Computed values

[RPBE//rev-vdW-DF2] reaction Ru(acac)* → Ru* + acac* on Ru/Si-terminated CsCl-type RuSi(110), acac: acetylacetonate (remark: this method puts whole depositions too far uphill): reaction energy (each species adsorbed separately) = 1.42 eV
[CCSD(T)//ωB97X-D3(BJ)] the gas-phase ion-pair formation e⁻ + ReO2(NH2) → ReO(NH2)⁺ + O⁻ + e⁻ (remark: not checked against measurements; some of this molecule's thresholds have a large triples correction): thermochemical threshold energy at 0 K = 13.82 eV
[r2SCAN+rVV10] amorphous SiO2 with 4.1 OH per nm², band of the O-H stretch of hydrogen-bonded OH bonded to Si (one mode per cell) at the reacting site after the step O-H* + O-SiH3* → (O)2SiH2* + H2 (earlier: SiH3(NiPr2) binds at O-H and loses NiPr2 as HNiPr2), 1.5 nm² cell (remark: one small patch, and a learned potential made the glass; the product may have lower forms): mean length of the stretching bonds = 0.966 Å, Cartesian force constant between the bond's two atoms (along the bond) = 47.1 eV/Å², hydrogen-bond length from H to O = 1.93 Å
[DFT-r2SCAN] amorphous InGaZnO4 (cooled at 270 K/ps), O atom (of a hydroxyl; neighbours Ga at 1.87 Å (which has 4 O), In at 2.26 Å (6 O); H at 0.983 Å; 0.98 Å from the defect) at interstitial H (charge +1; as a hydroxyl; nearest metals Ga at 2.4 Å, Ga at 2.6 Å, In at 2.7 Å, In at 2.8 Å and Ga at 2.9 Å) (remark: not checked against measurements; a learned potential made the glass; without the cell's charged background, about 0.2 eV higher per unit of positive charge; with the core hole its sign may differ): initial-state O 1s binding-energy shift (relative to its element's mean in the defect-free film) = 1.28 eV, initial-state O 1s binding-energy shift (relative to the same atom without the defect) = 1.55 eV
[rev-vdW-DF2] CH3NC(CH3)(O)NCH3 on Ru(10-15) (remark: this method missed its lab check): formation energy (against CH4(g), NH3(g), H2O(g) and H2(g)) = 2.50 eV
[PBEsol (partly with r2SCAN force constants) + T-matrix and Boltzmann transport] zinc-blende GeSi, gallium-on-silicon substitution (Ga_{Si}), ordered structure, -1 charge state, defect concentration 1×10²⁰ cm⁻³, electron-phonon scattering neglected (remark: the same calculation in r2SCAN missed its lab check on dopants that give free carriers; the real, disordered material conducts heat much less well): mean phonon-defect scattering rate (0.5 THz) = 0.0064 ns⁻¹, mean phonon-defect scattering rate (1 THz) = 0.13 ns⁻¹, mean phonon-defect scattering rate (1.5 THz) = 1.3 ns⁻¹, mean phonon-defect scattering rate (2 THz) = 30 ns⁻¹, mean phonon-defect scattering rate (3 THz) = 42 ns⁻¹, mean phonon-defect scattering rate (4 THz) = 33 ns⁻¹
[HISS] H interstitial (H_i) near the interface, m-ZrO2(001) on a-SiO2, d = 6.3 Å from interface 1 into a-SiO2, bonding: 1 O (q = +1), 1 Si (q = -1) (remark: one site in one model; a metastable level in HSE06; its depth differs with its charge; the same calculation in HSE06 missed its lab check): transition level above valence band of monoclinic ZrO2 (0/-1) = 4.12 eV
[HSE06 on r2SCAN geometries] indium zinc oxide (amorphous, 5 In per 1 Zn), In atom (bonded to 4 O; to 6 O without the defect; 2.73 Å from the defect) at an O vacancy (charge +2; the missing O was bonded to 3 In and 1 Zn; nearest metals Zn at 2.5 Å, In at 2.6 Å, In at 2.7 Å, In at 2.7 Å and In at 3.0 Å) (remark: such values missed their lab check, which had only other elements; a learned potential made the glass; the sign means little, as η is near 1): quadrupole coupling C_Q of ¹¹⁵In = 339 MHz